Computed values

At the r2SCAN level, a free-standing (111) nanofilm (thickness 0.74 nm) of cubic AlNi in Pm3̄m, No. 221 (9-atomic-layer slab, Al termination on both surfaces, ordered Cl overlayer adsorbed on the upper one at a coverage of 7.1 atoms/nm²) shows a height of Cl above the film's highest atom of 2.08 Å and a shortest distance from adsorbed Cl to Al of 2.08 Å.
At the r2SCAN level, a free-standing 0.75 nm thick (110) film of CoSi2 in Fm-3m (4 atomic layers, with 5 Cl atoms/nm² adsorbed in an ordered layer on the top face) shows a height of Cl above the film's highest atom of 1.75 Å, a shortest distance from adsorbed Cl to Si of 2.19 Å and a shortest distance from adsorbed Cl to Co of 2.37 Å.
At the r2SCAN level, a free-standing (100) nanofilm (thickness 0.76 nm) of cubic Rh in Fm3̄m, No. 225 (slab of 4 atomic layers, ordered Cl adlayer (6.9 atoms/nm²) on the top surface) shows a height of Cl above the film's highest atom of 1.89 Å and a shortest distance from adsorbed Cl to Rh of 2.34 Å.
At the r2SCAN level, a free-standing 0.63 nm thick (110) film of RhAl in Pm-3m (3 atomic layers, with 8 Cl atoms/nm² adsorbed in an ordered layer on the top face) shows a height of Cl above the film's highest atom of 1.77 Å, a shortest distance from adsorbed Cl to Al of 2.44 Å, a shortest distance from adsorbed Cl to Rh of 2.50 Å and a shortest distance from adsorbed Cl to Cl of 2.98 Å.
According to r2SCAN, a free-standing (110) nanofilm (thickness 0.67 nm) of cubic W in Im3̄m, No. 229 (slab of 3 atomic layers, ordered Cl adlayer (7 atoms/nm²) on the top surface) has a height of Cl above the film's highest atom of 1.88 Å and a shortest distance from adsorbed Cl to W of 2.45 Å.